First-principles data

reaction Si2Cl6* → 2 SiCl3* on Si-terminated tetragonal MoSi2(112) precovered with 3.0 (Cp) per nm², cell cross-section 1.65 nm^2 by harmonic transition-state theory on RPBE//rev-vdW-DF2 (remark: the surface itself rearranges; the layer rearranges into a higher form than its reference, and a lower one may exist; the search may have missed a lower arrangement of the layer; DFT didn't follow the whole path; may be too fast, as any rise to the separated fragments isn't counted; further bonds break past the saddle) → log₁₀ of the reaction probability per gas-surface collision at 300 °C, without blocking by the layer -40.5